[LAK] wurtzite magnesium selenide: calculated width of the largest electronic gap close to EF = 3.777 eV, calculated occupied-unoccupied gap = 3.777 eV [measured: MgSe (zinc blende, F-43m): band gap = 4.05 eV (300 K)]
[rVV10] graphite (C) (space group P63/mmc), O substituting for C (site 1 of 2), 1 in 36: substitution energy E_sub = 2.88 eV
[PW91] AlBN2 (space group Pmc21), (010) surface, 15.0 Å film: VBM depth below vacuum = 5.26 eV
[PBE] orthorhombic Li2PdO2 (space group Immm), neutral palladium vacancy defect, supercell of 45 atoms: average outward breathing displacement of the defect's nearest neighbours = 0.154 Å, maximum atomic displacement in the host lattice = 0.308 Å
[PBEsol] (10-10)-oriented hexagonal ScHf5 surface (space group P-62m), d_slab = 14.3 Å: mean nearest-neighbour distance = 3.030 Å, film thickness measured between the outermost atomic centers = 12.40 Å, min. internuclear distance = 2.981 Å
[LDA] hexagonal Zr6NiTe2 (space group P-62m), hafnium-on-zirconium substitution (14-fold site), 5.56% Hf substitution: lattice constant a = 7.586 Å, lattice parameter c = 3.638 Å, mean dopant-site bond length (CN = 2) = 2.541 Å, volumetric strain based on volume per atom = -0.203 %
[WC] α-quartz SiO2 (space group P3221), (0001) surface, 9.1 Å film (remark: doubtful: it includes the strain energy of another functional's geometry): surface energy σ = 2.33 J m⁻² [measured: SiO2 (quartz, P3121): mean surface energy = 0.78 J/m² (powder)]
[PBEsol] (11-20)-oriented trigonal CdZnTe2 surface (space group P3m1), d_slab = 4.4 Å: VBM depth below vacuum = 5.61 eV
[r²SCAN+rVV10] (100)-oriented orthorhombic Sr2Ca2SiGe surface (space group Pmn21), d_slab = 9.8 Å: VBM depth below vacuum = 3.00 eV
[MS2] cubic ThB6 (thorium hexaboride) (space group Pm-3m), neutral boron vacancy defect, supercell of 28 atoms: DOS within ~0.4 eV of EF = 0.182 states/eV per atom
[PBEsol] tetragonal Li2Fe2PAs (space group P4mm), neutral native iron interstitial, supercell of 24 atoms: DOS within ~0.4 eV of EF = 0.588 states/eV per atom, spin polarization P close to the Fermi level = -25.05 %, cell spin magnetic moment = 4.12 μ_B, highest spin magnetic moment among all atomic sites = 2.545 μ_B
[MACE-MPA-0 (machine-learned potential)] cubic MgSn3Se4 (space group Pm-3m): θD from elastic constants = 212.3 K